Formula & Space group & Case & Method & Specific surface energy [J/m^2] \\
\hline
intermetallic WZn3 (211) & No. 221 & - & r2SCAN & 2.2 \\
matteuccite (NaHSO4·H2O) & - & (021) slab & r2SCAN+rVV10 & 0.4 \\